Simulation summary

- TiAl3 [I4/mmm], Sc substituting for Al (site 2 of 5), 8.33% Sc: HSE06 density of states N(E) averaged over approximately E<sub>F</sub> ± 0.4 eV 0.379 states/eV per atom